| crystal | symmetry | theory | result |
|---|---|---|---|
| TlNi2S2 | I4/mmm | DFT-PBE | magnetic moment 0.0 μB/atom |
| Ta$_{2}$V$_{3}$B$_{4}$ (tantalum vanadium boride) | P$\bar{6}$m2 | DFT-r2SCAN | ΔE$_{f}$ -0.8 eV per atom |